Calculated properties

[PBEsol] tetragonal PtPdSi (space group P4/nmm, #129), 1 + 1 superlattice: density of states within about 0.4 eV of the Fermi energy = 0.315 states/eV per atom, G_VRH = 66.28 GPa, E_VRH = 179.4 GPa, Voigt-Reuss-Hill Poisson ratio ν_VRH = 0.353, aggregate compressional wave velocity V_P = 4.938 km s⁻¹, polycrystalline shear wave velocity = 2.351 km s⁻¹
[vdW-DF-cx] rutile ruthenium dioxide: density of states within about 0.4 eV of the Fermi energy = 0.703 states/eV per atom
[HISS] tetragonal Ni2Co2Nb3Ta (space group I4mm, #107), 1 + 1 superlattice: density of states within about 0.4 eV of the Fermi energy = 0.246 states/eV per atom
[MS-PBEl] D022 niobium trialuminide (space group I4/mmm, #139): density of states within about 0.4 eV of the Fermi energy = 0.172 states/eV per atom
[TM] monoclinic Ge2BiAsSe2 (space group Cm, #8), 1 + 1 superlattice: density of states within about 0.4 eV of the Fermi energy = 0.113 states/eV per atom
[SCAN] monoclinic SrBaSb4 (space group Pm, #6), 1 + 1 superlattice: density of states within about 0.4 eV of the Fermi energy = 0.186 states/eV per atom
[r²SCAN+rVV10] YNi2SiGe (space group Pma2), 2 + 2 superlattice: density of states within about 0.4 eV of the Fermi energy = 0.494 states/eV per atom
[PBEsol] MoAs2 (space group Cmc21): density of states within about 0.4 eV of the Fermi energy = 0.262 states/eV per atom
[r2SCAN] hexagonal GaPt2V (space group P63/mmc, #194): density of states within about 0.4 eV of the Fermi energy = 0.928 states/eV per atom, near-E_F spin polarization = 50.04 %, maximum site-projected spin moment = 1.478 μ_B
[PBEsol] orthorhombic ZnCoGe (space group Amm2, #38): density of states within about 0.4 eV of the Fermi energy = 0.582 states/eV per atom
[r2SCAN] monoclinic WMoTa2N2 (space group P21/m, #11), 2 + 2 superlattice: density of states within about 0.4 eV of the Fermi energy = 0.253 states/eV per atom
[r2SCAN] Cr3Co (space group Pm-3n): density of states within about 0.4 eV of the Fermi energy = 0.909 states/eV per atom, near-E_F spin polarization = 5.09 %, maximum site-projected spin moment = 1.425 μ_B
[r2SCAN] hexagonal Ag2Mg3Ba (space group P6/mmm, #191): density of states within about 0.4 eV of the Fermi energy = 0.556 states/eV per atom
[vdW-DF-cx] cubic AuPt3 (space group Pm-3m, #221) (remark: doubtful): density of states within about 0.4 eV of the Fermi energy = 1.135 states/eV per atom
[r2SCAN] orthorhombic CuPdTi4 (space group Cmmm, #65): density of states within about 0.4 eV of the Fermi energy = 0.668 states/eV per atom
[HSE06] Ti4GaCuZn6 (space group P2/c), 2 + 2 superlattice: density of states within about 0.4 eV of the Fermi energy = 0.344 states/eV per atom, near-E_F spin polarization = 3.87 %, maximum site-projected spin moment = 1.285 μ_B
[r2SCAN] FeB-type zirconium monosilicide: density of states within about 0.4 eV of the Fermi energy = 0.291 states/eV per atom
[r2SCAN] hexagonal AlInSb2 (space group P63mc, #186): density of states within about 0.4 eV of the Fermi energy = 0.298 states/eV per atom
[HISS] orthorhombic TiHf2N (space group Cmmm, #65): density of states within about 0.4 eV of the Fermi energy = 0.397 states/eV per atom
[r2SCAN] rhombohedral Sn2Rh3Ir3 (space group R-3m, #166), 1 + 1 superlattice: density of states within about 0.4 eV of the Fermi energy = 0.986 states/eV per atom
[r2SCAN] orthorhombic NiCoMn2Si2 (space group Pmc21, #26), 1 + 1 superlattice: density of states within about 0.4 eV of the Fermi energy = 0.465 states/eV per atom, near-E_F spin polarization = -45.93 %, maximum site-projected spin moment = 3.348 μ_B
[PBEsol] monoclinic GaYGe (space group P2/c, #13), 2 + 2 superlattice: density of states within about 0.4 eV of the Fermi energy = 0.398 states/eV per atom
[PBEsol] rhombohedral NiCoHfSi3 (space group R3m, #160): density of states within about 0.4 eV of the Fermi energy = 0.397 states/eV per atom
[LDA] tetragonal Au2PdCuPt2Ti2 (space group P-4m2, #115), 2 + 2 superlattice: density of states within about 0.4 eV of the Fermi energy = 0.641 states/eV per atom
[PBEsol] cubic Co2LiSi (space group Fm-3m, #225): density of states within about 0.4 eV of the Fermi energy = 0.754 states/eV per atom, G_VRH = 127.3 GPa, E_VRH = 312.6 GPa, elastic stiffness c11 = 335.6 GPa, elastic stiffness c12 = 119.2 GPa, elastic stiffness c44 = 141.9 GPa
[LDA] monoclinic ZrHfSc6 (space group Pm, #6), 1 + 1 superlattice (remark: doubtful: the average over energy may be far from the value at the Fermi level itself, and can even change the other way): density of states within about 0.4 eV of the Fermi energy = 1.554 states/eV per atom
[vdW-DF3-opt2] Zr8NiPtGa2 (space group P422): density of states within about 0.4 eV of the Fermi energy = 1.243 states/eV per atom
[r²SCAN-L] rhombohedral NiAuO2 (space group R-3m, #166): density of states within about 0.4 eV of the Fermi energy = 0.462 states/eV per atom, near-E_F spin polarization = 76.53 %, maximum site-projected spin moment = 0.995 μ_B
[r2SCAN] Rh2PtAl4 (space group R-3m): density of states within about 0.4 eV of the Fermi energy = 0.261 states/eV per atom
[r2SCAN] CoIr2PdSi2Ge2 (space group Pm), 1 + 1 superlattice: density of states within about 0.4 eV of the Fermi energy = 0.301 states/eV per atom
[rSCAN] Cr4AlGa (space group P4/nmm), 2 + 2 superlattice: density of states within about 0.4 eV of the Fermi energy = 0.722 states/eV per atom
[r2SCAN] monoclinic SnY2Ge (space group C2/m, #12), 2 + 2 superlattice: density of states within about 0.4 eV of the Fermi energy = 0.483 states/eV per atom